With r²SCAN on r²SCAN+rVV10 geometries, we obtain for a C atom (in a molecule with no bond to the surface; bonded to 3 H and C; one of 8 alike) of intact adsorbed Hf(NEt2)4 on hydroxylated α-Al2O3 (0001) facet with bridge-bonded OH at a surface concentration of 15.3/nm² (0.73 nm⁻² coverage) a ground-state partial charge on C from Bader analysis of -0.05 e, a q_Bader(C) with the core hole (hole charge included) of -1.12 e, a Bader electron gain ΔN of the adsorbate in response to core ionization (overestimates the transferred charge) of 0.07 and a range of initial-state C 1s core-level shifts among like atoms (max − min) of 0.19 eV.